First-principles data

Formula & Space group & Case & Functional & Remark & Result \\
\hline
hexagonal SnInAg$_2$ & P$\bar{6}$m2 & +1.5% uniaxial strain along [0001], other dimensions held & DFT (PBE) & doubtful & Fermi-surface average of v$_F$ 9.284 10⁵ m/s \\
Co3Fe & Pm-3m & - & DFT (PBEsol) & doubtful & Fermi-surface average of v$_F$ 2.925 10⁵ m/s \\
Zr2CN & P4/mmm & on the lattice of Nb2CN & DFT (PBE) & doubtful & Fermi-surface average of v$_F$ 8.439 10⁵ m/s \\
hexagonal Zn & P6/mmm & - & DFT (PBEsol) & doubtful & Fermi-surface average of v$_F$ 12.61 10⁵ m/s \\
hexagonal MoSb & P6$_3$/mmc & - & DFT-LDA & doubtful & Fermi-surface average of v$_F$ 3.522 10⁵ m/s \\
Mn2SSe & P3m1 & +1.6% biaxial strain in the (10-10) plane & WC & not the ground state & Fermi-surface average of v$_F$ 1.657 10⁵ m/s; largest local magnetic moment (spin contribution) 4.264 Bohr magnetons \\
hexagonal Sb & P6$_3$/mmc & - & PBE+D3 & - & Fermi-surface average of v$_F$ 10.31 10⁵ m/s \\
hexagonal CoSi & P6$_3$/mmc & - & DFT (PBEsol) & doubtful & Fermi-surface average of v$_F$ 3.420 10⁵ m/s \\